| crystal | method | remark | result |
|---|---|---|---|
| isolated Mo adatom on Ti(0001) under 1.5% biaxial compressive strain | PBEsol | the program warned about an electronic state; functionals disagree on its spin | distance to the nearest Ti atom (at the easiest hop's saddle) 2.20 Å; height above the clean surface's outermost atom (at the easiest hop's saddle) 1.56 Å; magnitude of its Hirshfeld spin moment (at the easiest hop's saddle) 0.00 μB |
| Cl adatom on bare TiN(100) | r2SCAN+rVV10 | the program warned about an electronic state | distance to the nearest Ti atom (at the easiest hop's saddle) 2.70 Å; height above the clean surface's outermost atom (at the easiest hop's saddle) 2.25 Å; Bader charge (at the easiest hop's saddle) -0.74 e; magnitude of its Hirshfeld spin moment (at the easiest hop's saddle) 0.00 μB |